Computed values

When N on O's site next to N on O's site in α-quartz SiO2 [P3221] is calculated with r2SCAN meta-GGA, the transition level above valence band (-1/-2) is 4.12 eV.
We ran HSE06 hybrid DFT on the (010) Cs₂Li₃GaO₄ surface [Ibam, No. 72] (Li termination above Cs, from the bulk band edges) and found that its ionization energy is 3.52 eV.